SiGe (space group F-43m) doped with 3.7×10²⁰ cm⁻³ Mn occupying 1.56% of the Ge sublattice, ordered alloy, periodic array of neutral dopants, at the undoped r2SCAN lattice, no spin-orbit coupling by DFT (r2SCAN) (remark: not checked against measurements; its carriers are neither clearly free nor bound; the valence band edge is ill-defined) -> mean energy of the majority-spin Mn d level in the valence band above the valence band edge -0.050 eV, bottom of the majority-spin Mn d level in the valence band (above the valence band edge) -0.060 eV, top of the majority-spin Mn d level in the valence band above the valence band edge -0.04 eV, occupation of the Mn d state in the valence band, majority-spin channel 95 %, share on Mn of the majority-spin Mn d level in the valence band 30 %